Calculated properties

| compound | symmetry | method | mean density of states in a window of roughly ±0.2 eV centred on EF [states/eV per atom] |
|---|---|---|---|
| CoNi2Si6 | Immm | PBEsol | 0.146 |